DFT results

Al3PAs2 (Imm2); MACE-MPA-0 (machine-learned potential); lowest optical phonon at the zone centre (negative if imaginary) 103.4 cm⁻¹
wurtzite CdSe (P63mc), +1.5% biaxial strain in the (0001) plane, other dimensions held; vdW-DF-C09; lowest optical phonon at the zone centre (negative if imaginary) 26.71 cm⁻¹
tetragonal B1 In1 P2 (P$\bar{4}$m2); PET-OMat-S (machine-learned potential); lowest optical phonon at the zone centre (negative if imaginary) 107.7 cm⁻¹
NaH (Fm-3m), +1% biaxial strain in the (001) plane; PBEsol; lowest optical phonon at the zone centre (negative if imaginary) 485.1 cm⁻¹; mean electronic relative permittivity 3.258; long-wavelength refractive index (mean over directions) 1.805; birefringence (extraordinary less ordinary index) -0.009; vs experimental value: unstrained NaH (B1, Fm-3m): refractive index 1.47 (at 589 nm)